the gas-phase dissociation ZnMe(tBu)⁺ → ZnMe⁺ + tBu | ωB97M-V//ωB97X-D3(BJ) (remark: not checked against measurements) | ΔE of dissociation at 0 K: 2.05 eV